Calculated properties

| Formula | Space group | Functional | Result |
|---|---|---|---|
| ZnGaAlSe3Te | P1 | PET-OMAD-S (machine-learned potential) | isotropic shear modulus μ (Hill approximation) 23.97 GPa; Hill Young's modulus EH 59.54 GPa; ν (Hill average) 0.242; aggregate compressional wave velocity VP 3.764 km/s; shear sound speed (polycrystalline) 2.196 km/s; θD from elastic constants 247.6 K |
| InSc2LuN4 | P4/mmm | PBEsol | isotropic shear modulus μ (Hill approximation) 137.2 GPa; Hill Young's modulus EH 333.3 GPa; elastic modulus C11 368.4 GPa; elastic modulus C12 108.5 GPa; elastic modulus C13 107.9 GPa |
| CuRh2W | I4/mmm | MACE-MPA-0 (machine-learned potential) | isotropic shear modulus μ (Hill approximation) 102.7 GPa; Hill Young's modulus EH 272.6 GPa; elastic modulus C11 360.6 GPa; elastic modulus C12 228.1 GPa; elastic modulus C13 216.4 GPa; elastic modulus C33 335.0 GPa |
| dimanganese phosphide | I4/mcm | PET-OMat-S (machine-learned potential) | isotropic shear modulus μ (Hill approximation) 72.61 GPa; Hill Young's modulus EH 182.2 GPa; elastic modulus C11 250.8 GPa; elastic modulus C12 83.09 GPa; elastic modulus C13 80.54 GPa; elastic modulus C33 154.6 GPa |
| LiCdBi | F-43m | PET-OMAD-S (machine-learned potential) | isotropic shear modulus μ (Hill approximation) 17.67 GPa; Hill Young's modulus EH 45.81 GPa; elastic modulus C11 53.77 GPa; elastic modulus C12 29.37 GPa; elastic modulus C44 22.65 GPa; ν (Hill average) 0.296 |
| AlSc2RhS6 | R-3 | PET-OMat-S (machine-learned potential) | isotropic shear modulus μ (Hill approximation) 31.60 GPa; Hill Young's modulus EH 82.25 GPa; elastic modulus C11 103.6 GPa; elastic modulus C12 40.74 GPa; elastic modulus C13 56.40 GPa; elastic modulus C33 110.3 GPa |
| Bi3SbO2S4 | Cm | MACE-MPA-0+D3(BJ) (machine-learned potential) | isotropic shear modulus μ (Hill approximation) 17.15 GPa; Hill Young's modulus EH 45.60 GPa; ν (Hill average) 0.330; aggregate compressional wave velocity VP 3.139 km/s; shear sound speed (polycrystalline) 1.582 km/s; θD from elastic constants 188.4 K |
| AlIn4CuSe8 | P-42m | PBEsol | isotropic shear modulus μ (Hill approximation) 17.88 GPa; Hill Young's modulus EH 45.49 GPa; elastic modulus C11 47.76 GPa; elastic modulus C12 25.43 GPa; elastic modulus C13 26.45 GPa |
| ordered HgS0.25Te0.75 | P3m1 | PBEsol | isotropic shear modulus μ (Hill approximation) 12.99 GPa; Hill Young's modulus EH 35.49 GPa; elastic modulus C11 61.29 GPa; elastic modulus C12 37.95 GPa; elastic modulus C13 30.48 GPa; elastic modulus C33 75.82 GPa |
| Mg3SrGe2 | Pn-3m | PET-OMAD-S (machine-learned potential) | isotropic shear modulus μ (Hill approximation) 18.43 GPa; Hill Young's modulus EH 48.01 GPa; maximum phonon frequency at Γ (simulation cell) 240.7 cm-1; alloy formation enthalpy from the Fm-3m parent compounds Mg2Ge and Sr2Ge 134.0 meV/atom; ν (Hill average) 0.302; aggregate compressional wave velocity VP 4.455 km/s |
| ScInO3 | R3c | PBEsol | isotropic shear modulus μ (Hill approximation) 70.68 GPa; Hill Young's modulus EH 186.9 GPa; elastic modulus C11 294.8 GPa; elastic modulus C12 154.0 GPa; elastic modulus C13 118.6 GPa |
| Ti3Ge5As | C2 | PET-MAD-S 1.6 (machine-learned potential) | isotropic shear modulus μ (Hill approximation) 73.51 GPa; Hill Young's modulus EH 177.2 GPa; ν (Hill average) 0.206; aggregate compressional wave velocity VP 5.413 km/s; shear sound speed (polycrystalline) 3.295 km/s; θD from elastic constants 431.4 K |